Computed values

ωB97X-D3(BJ) run on the transition state of the gas-phase protolysis Ti(CH3)2Cp2 + CH3OH → Ti(CH3O)(CH3)2Cp + CpH, singlet path finished: distance between the Ti and C atoms of the bond being broken = 2.75 Å, Mayer bond index of the breaking Ti···C bond = 0.51, distance between the H and O atoms of the bond being broken = 1.23 Å, Mayer bond index of the breaking H···O bond = 0.39, Ti-O distance (forming bond) = 1.96 Å, Ti–O Mayer bond order (forming bond) = 0.60
ωB97X-D3(BJ) run on the gas-phase ligand exchange Ti(N(CH3)2)2Cl2 + Al(CH3)3 → Ti(N(CH3)2)(CH3)Cl2 + Al(N(CH3)2)(CH3)2 finished: length of the new titanium–carbon bond in the first reaction product = 2.05 Å, Mayer's bond order for the new titanium-carbon bond in the first-listed product = 1.16, Ti Hirshfeld charge (first product) = 0.47 e, newly formed Al–N bond distance in product 2 = 1.78 Å, Mayer bond order of the second product's new aluminum–nitrogen bond = 1.14, q_Hirshfeld(Al) in product 2 = 0.57 e
ωB97X-D3(BJ) run on gas-phase ligand exchange Ti(CH3)2Cp2 + BH3 → TiH(CH3)Cp2 + BH2CH3 finished: Ti–C interatomic distance for the bond that reacts in the first reactant = 2.14 Å, MBO of the reacting Ti–C bond in reactant 1 = 1.11, Hirshfeld charge of Ti in the first reactant = 0.34 e, length of the boron–hydrogen bond that reacts in the second reactant = 1.20 Å, B–H Mayer bond order in the second reactant (reacting bond) = 0.98, q(B) (Hirshfeld, second reactant) = 0.18 e